At the r2SCAN level, Nb₅Fe₃ (R-3m) shows a volume of 16 Å³ per atom.
At the r2SCAN level, Pt₂Au₂ZrO₅ (Pmn2₁) shows a volume of 13 Å³ per atom.